With r²SCAN-D4//ωB97X-D3(BJ), we obtain for the gas-phase dissociative ionization e⁻ + Hf(NH2)(NMe2) → Hf(NMe2)⁺ + NH2 + 2 e⁻ (remark: not checked against measurements) a thermodynamic energy threshold E_thr at 0 K of 10.05 eV.